First-principles data

formula; system; method; remark; result
CO2* → CO* + O* on Mo(110) precovered with 5.3 C/nm²; cell cross-section 1.12 nm^2; rev-vdW-DF2; "not checked against measurements; the surface itself rearranges; the layer rearranges into a lower form than its reference; the layer has a lower arrangement that the search missed"; energy of reaction with all species adsorbed separately -1.30 eV
reaction Mo((CH3)3CN)2(N(CH3)2)2(NH2)* + H* → Mo((CH3)3CN)2(N(CH3)2)(NH2)* + HN(CH3)2* on Mo/N-terminated β-Mo2N(001); -; optB88-vdW//rev-vdW-DF2; this method puts whole depositions too far uphill; energy of reaction with all species adsorbed separately -1.87 eV
elementary step *OH → *H + *O on Ni(111); -; RPBE//rev-vdW-DF2; not checked against measurements; energy of reaction with all species adsorbed separately -0.18 eV
Ru(0001) with 1.0 F per nm² on its terrace; etch step *RuF4 + *F → RuF5(g) (the Ru is an adatom, and takes F from the terrace), 1.01 nm² cell; rev-vdW-DF2//r2SCAN+rVV10; "not checked against measurements; its electronic state is in doubt"; ΔE_reaction (product adsorbed, most stable form found) 0.36 eV
OC(O)C(O)O(a) → 2 CO2(a) over Cu(111); -; optB88-vdW//rev-vdW-DF2; not checked against measurements; energy of reaction with all species adsorbed separately -0.90 eV
SiBCN (amorphous, 8 at% H, model formula Si28B24N54C8H10); reaction B-C + NH3 → B-NH2 + H-C of one molecule with one B-C bond, mean of representative bonds, n = 3; r2SCAN on r2SCAN+rVV10 geometries; "the same calculation in r2SCAN+rVV10 missed its lab check on reaction energies; the glass is a bond-switching model; this glass's gap and easiest reactions may be those of defects"; ΔEr with respect to the isolated gas molecule and the empty glass host (exothermic if < 0) 0.10 eV
CH3C(CH2)N* dissociation to CH3C(CH)N* + H* on the NiAl(110) surface exposing both Al and Ni; -; r2SCAN+rVV10//rev-vdW-DF2; not checked against measurements; energy of reaction with all species adsorbed separately -0.02 eV
(111) surface of germanium with one Cl atop every top-layer Ge atom; "etch step (*Ge)GeCl3 + HCl(g) → *GeH + GeCl4(g) (HCl breaking the last Ge-Ge back bond; once the site has reacted with 2 HCl), 1.25 nm^2 surface supercell"; HSE06-D3(BJ)//r2SCAN+rVV10; "not checked against measurements; includes the strain of a crowded layer; other bonds change too"; "reaction energy from the separated reactants to the separated products -1.20 eV; energy change from the separated reactants to the products as adsorbed, desorption not included -1.79 eV; desorption energy of the product molecule 0.59 eV"
surface reaction cyclo[CH2CH2CH2CH2CH2CH](ads) → cyclo[CH2CH2CH2CH2CHCH](ads) + H(ads) on Ir(111); -; r2SCAN+rVV10//rev-vdW-DF2; not checked against measurements; energy of reaction with all species adsorbed separately -0.24 eV
the reaction CH3CHC* → CH2CHC* + H* on Al-terminated Al3Ta(110); -; r2SCAN+rVV10//rev-vdW-DF2; not checked against measurements; energy of reaction with all species adsorbed separately 0.70 eV
clean Si(100)-p(2×2) with buckled dimers; reaction Ge2H6 → GeH2(GeH3)* + H*, simulation cell cross-section 1.18 nm²; rev-vdW-DF2//r2SCAN+rVV10; not checked against measurements; E(adsorbed products) − E(separated reactants) -2.25 eV
bare W(110) slab; reaction Ru(dmbd)(CO)3 → Ru(dmbd)(CO)2* + CO* (Ru(dmbd)(CO)3 = tricarbonyl(2,3-dimethylbutadiene)ruthenium), simulation cell cross-section 1.13 nm²; RPBE//r2SCAN+rVV10; not checked against measurements; E(adsorbed products) − E(separated reactants) -2.31 eV
reaction N2* → 2 N* on Al-terminated θ-CuAl2(001); -; rev-vdW-DF2; "not checked against measurements; the surface itself rearranges"; energy of reaction with all species adsorbed separately -2.56 eV
CH3CH2CH2C* → CH3CH2CHC* + H* on the Si-terminated Mo3Si(110) surface; -; RPBE//rev-vdW-DF2; not checked against measurements; energy of reaction with all species adsorbed separately 0.37 eV
surface reaction Al(C2H5)2F_ads → Al(C2H5)F_ads + C2H5_ads at the Al/Co-terminated (110) surface of CoAl; -; rev-vdW-DF2; this method puts whole depositions too far uphill; energy of reaction with all species adsorbed separately -0.38 eV
cleavage of adsorbed cyclo[CH(SiI2)CHCHCHCH] into adsorbed cyclopentadienyl and adsorbed SiI2 on the mixed Ni/Si-terminated NiSi(111) surface; -; r2SCAN+rVV10//rev-vdW-DF2; "not checked against measurements; the surface itself rearranges; a bond is so stretched that an adsorbate may be little more than its pieces"; energy of reaction with all species adsorbed separately -0.63 eV
loss of one H atom from adsorbed SiH3N(CH3)2 to the surface, forming SiH2N(CH3)2* and H*, on Si-terminated TiSi2 (C54) (111); -; RPBE//rev-vdW-DF2; not checked against measurements; energy of reaction with all species adsorbed separately -0.47 eV
dried amorphous SiO2, with strained, exposed Si and 1.4 free OH per nm²; "reaction HfCl4 → HfCl3* + Cl* at a full inhibitor layer of butanethiol (bound by BuSH → C4H9S* + H*; 0.7 per nm²), 1.45 nm² cell"; r2SCAN+rVV10; "not checked against measurements; one patch of a glass that a learned potential made; the slab has a lower form"; E(adsorbed products) − E(separated reactants) -1.21 eV
elementary step TaCl5* + SiCl3* → TaCl4* + SiCl4* on Si-terminated TaSi2(10-12); -; RPBE//rev-vdW-DF2; this method puts whole depositions too far uphill; energy of reaction with all species adsorbed separately 0.14 eV
TiN(111), with a full layer of O in the places of the next N, and H on one O in three, carrying the product of O-H* + RuCp2 → O-Ru(C5H5)* + CpH; reaction Ru(C5H5)* + H2 → RuH* + CpH, simulation cell cross-section 0.93 nm²; optB88-vdW//r2SCAN+rVV10; not checked against measurements; "reaction energy from the separated reactants to the separated products 3.00 eV; energy of the separated products relative to the separated reactants, with surface annealing 2.55 eV"
bond cleavage in Mo(PF3)6* yielding Mo(PF3)5* and PF3* on a hexagonal MoSi2(10-11) surface terminated by Si atoms; -; RPBE//rev-vdW-DF2; this method puts whole depositions too far uphill; energy of reaction with all species adsorbed separately 0.53 eV
amorphous Si3N4 with 4.3 NH2 and 4.3 NH per nm²; "reaction [C5H7O2]* + HfCp(OMe)3 → OMe* + [C5H7O2]Hf(C5H5)(OMe)2 (HfCp(OMe)3 = (cyclopentadienyl)trimethoxohafnium) at a full inhibitor layer of acetylacetone (enol) (bound by Hacac + NH2* → C5H7O2* + NH3; 3.4 per nm²), less one molecule per cell,, 1.16 nm² cell"; rev-vdW-DF2//r2SCAN+rVV10; "not checked against measurements; its edge-sharing tetrahedra may be unusually reactive; one patch of a glass that a learned potential made; the slab has a lower form"; "E(adsorbed products) − E(separated reactants) -1.60 eV; reaction energy from the separated reactants to the separated products -0.56 eV"
Al–ligand bond scission in Al(CH3CH(CH2)CH3)F* yielding AlF* and CH3CH(CH2)CH3* on the Al/Ir-terminated (110) surface of IrAl; -; RPBE//rev-vdW-DF2; this method puts whole depositions too far uphill; energy of reaction with all species adsorbed separately 0.06 eV
reaction CoCp(CO)2* → Co(cyclo[CCHCHCHCH])(CO)2* + H* on Si-terminated CoSi2(111); -; rev-vdW-DF2; this method puts whole depositions too far uphill; energy of reaction with all species adsorbed separately -0.03 eV
Rh(CH3CH(CH2)CH3)(PF3)2* → Rh(PF3)2* + CH3CH(CH2)CH3* on the Al/Rh-terminated RhAl(110) surface; -; RPBE//rev-vdW-DF2; this method puts whole depositions too far uphill; energy of reaction with all species adsorbed separately -0.68 eV
reaction CH* → C* + H* on Al-terminated γ-TiAl(110); -; RPBE//rev-vdW-DF2; not checked against measurements; energy of reaction with all species adsorbed separately 0.10 eV
the reaction Rh(acac)(CO)2* + H* → Rh(CO)2* + Hacac* on Rh(211); Hacac: acetylacetone (enol), acac: acetylacetonate; r2SCAN+rVV10//rev-vdW-DF2; "this method puts whole depositions too far uphill; the slab's lower magnetic state isn't used"; energy of reaction with all species adsorbed separately 0.00 eV
elementary reaction SiI* → I* + Si* on the Si-terminated (011) surface of IrSi in the b < a < c axis setting; -; RPBE//rev-vdW-DF2; "not checked against measurements; an adsorbate has partly split"; energy of reaction with all species adsorbed separately -0.33 eV
RuH2(PF3)2* → RuH2(PF3)* + PF3* on Al-terminated RuAl(100); -; rev-vdW-DF2; "this method puts whole depositions too far uphill; an adsorbate has partly split"; energy of reaction with all species adsorbed separately 0.22 eV
SiHI* dissociation to SiH* + I* on the CoSi(100) surface exposing both Co and Si; -; r2SCAN+rVV10//rev-vdW-DF2; "not checked against measurements; a bond is so stretched that an adsorbate may be little more than its pieces; the slab's lower magnetic state isn't used"; energy of reaction with all species adsorbed separately 0.21 eV
OH-terminated disordered RuO2 layer on Ru(0001) at 3.8 OH/nm², modelling native ruthenium oxide; "reaction HfCl4 → HfCl3* + Cl* at a full inhibitor layer of aniline (bound by aniline + OH* → C6H6N* + H2O; 3.8 per nm²), simulation cell cross-section 1.57 nm²"; r2SCAN+rVV10; "not checked against measurements; its electronic state is in doubt; one patch of a glass that a learned potential made; other bonds change too"; E(adsorbed products) − E(separated reactants) -0.80 eV
reaction SiCl3CH3* → SiCl2CH3* + Cl* on Ru/Si-terminated CsCl-type RuSi(110); -; r2SCAN+rVV10//rev-vdW-DF2; not checked against measurements; energy of reaction with all species adsorbed separately -0.75 eV